Computed values

r2SCAN meta-GGA gives a missing As atom near the Al2O3/GaAs(001) interface, As-terminated on the GaAs side (3.6 Å into the GaAs from interface 1, the upper As-terminated (001) face of GaAs against Al2O3, at a site bonded to 4 Ga) (remark: one site in one model; a metastable level in HSE06; the defect moves or rebonds away from this site; not converged with the cell's size; the same calculation in HSE06 missed its lab check) a 0/-1 trap level above the GaAs valence band edge of 0.26 eV and a -2/-3 trap level above the GaAs valence band edge of 0.76 eV.